Calculated properties

When LiFeP2O7 (space group P21) is calculated with r2SCAN+U, the formation energy is -2.4 eV/atom.
We ran r2SCAN+rVV10 on Pt(NO3)2 (space group P21/c) and found that its constant-volume specific heat capacity at 298 K is 0.422 J g⁻¹ K⁻¹.
We ran r2SCAN+rVV10 and r2SCAN on Sr2ZnAsP (space group #36) and found that its mean LO phonon frequency ωLO is 27 meV.
When n-type carriers in C7H6CuIN4 (space group #5) is calculated with HSE06 + SOC (remark: The electrons are so heavy that they may hop rather than move in bands, which the calculation assumes), the Seebeck coefficient α for a doping density of 1e+18/cm³ at 600 K is -785 uV/K, the Seebeck coefficient α for a doping density of 1e+19/cm³ at 600 K is -586 uV/K, the Seebeck coefficient α for a doping density of 1e+20/cm³ at 600 K is -387 uV/K and the Seebeck coefficient α for a doping density of 1e+21/cm³ at 600 K is -180 uV/K.
We ran r2SCAN+rVV10 on AlSiTe (space group #166) and found that its dNN(Si–Si) is 2.42 angstrom, its distance between the nearest aluminum and silicon atoms is 2.43 angstrom and its distance between the nearest aluminum and tellurium atoms is 2.64 angstrom.
We ran r²SCAN on Y3TaO7 (space group C2221) and found that its percentage change in lattice constant a for a volume change of 1% is 0.58, its per cent change in b-axis length for a unit-cell volume change of 1 per cent is 0.27 and its Δc/c (%) per 1% ΔV/V is 0.15.
When AsPS3 (space group #46) is calculated with r2SCAN+rVV10 (remark: has imaginary modes), the softest phonon mode frequency (negative if unstable) is -37 cm⁻¹, the ω_max is 688 cm⁻¹ and the maximum ωLO(Γ) is 688 cm⁻¹.
We ran PBEsol + SOC on rhenium nitride (Re3N) (space group #187) and found that its energy below which phonons contribute half of the electrical resistivity at 77 K is 20 meV.
We ran HSE06 + SOC on holes in Na6(SO4)2ClF (space group Fm-3m) (remark: The holes are so heavy that they may hop rather than move in bands, which the calculation assumes) and found that its (PF/τ)_max (300 K) is 4.9 ×10¹⁰ W/(m K² s), its (PF/τ)_max (600 K) is 7.5 ×10¹⁰ W/(m K² s) and its (PF/τ)_max (900 K) is 7.6 ×10¹⁰ W/(m K² s).
We ran r2SCAN+U on potassium cobalt oxide (K4CoO4) (space group #137) and found that its one-dimensional rms displacement of K atoms at 0 K is 0.062 angstrom, its one-dimensional rms displacement of Co atoms at 0 K is 0.043 angstrom and its one-dimensional rms displacement of O atoms at 0 K is 0.069 angstrom.
We ran HSE06 + SOC on hole transport in wurtzite-derived zinc titanium nitride and found that its Seebeck coefficient α for a doping density of 1e+18/cm³ at 600 K is 768 uV/K, its Seebeck coefficient α for a doping density of 1e+19/cm³ at 600 K is 570 uV/K, its Seebeck coefficient α for a doping density of 1e+20/cm³ at 600 K is 372 uV/K and its Seebeck coefficient α for a doping density of 1e+21/cm³ at 600 K is 181 uV/K.
When Sr6N2Te3 (space group #167) is calculated with r2SCAN+rVV10 and r2SCAN, the mean LO phonon frequency ωLO is 32 meV.